Crystal, Symmetry, Case, Functional, Result
GeHf3C3Sn, Pmm2, -, HLE17, average DOS within approximately ±0.2 eV of the Fermi level 0.451 states/eV per atom
AuIn₂Ga, R3m, -, r2SCAN+SOC, average DOS within approximately ±0.2 eV of the Fermi level 0.345 states/eV per atom; average Fermi velocity 11.01 10⁵ m/s
ZrTi₃Si₄, Pm, -, HSE06, average DOS within approximately ±0.2 eV of the Fermi level 0.201 states/eV per atom
Mo₂Ni, I4/mcm, -, PBEsol, average DOS within approximately ±0.2 eV of the Fermi level 1.030 states/eV per atom; arithmetic mean of the Voigt and Reuss shear moduli 100.7 GPa; modulus of elasticity (Hill average) 268.7 GPa; elastic stiffness coefficient c11 395.9 GPa; elastic stiffness coefficient c12 233.0 GPa; elastic stiffness coefficient c13 195.1 GPa
GaAlNP, R3m, -, MN15-L, average DOS within approximately ±0.2 eV of the Fermi level 0.047 states/eV per atom
La4Zn3Ga, R-3m, -, r2SCAN+SOC, average DOS within approximately ±0.2 eV of the Fermi level 1.060 states/eV per atom
Sn4MgS5, R-3m, on the lattice of Pb4MgS5, PBEsol, average DOS within approximately ±0.2 eV of the Fermi level 0.030 states/eV per atom
Ca2ZnCd3Ga2Al2, C2, -, HSE06, average DOS within approximately ±0.2 eV of the Fermi level 0.265 states/eV per atom